PBEsol predicts that Ru2NiAgAl2 (space group P4mm) (at 5 GPa) has a D(E) averaged from about 0.4 eV below to about 0.4 eV above EF of 0.803 states/eV per atom.

PBEsol predicts that Au3Ag4Pd2In3 (space group P3m1) has a D(E) averaged from about 0.4 eV below to about 0.4 eV above EF of 0.331 states/eV per atom.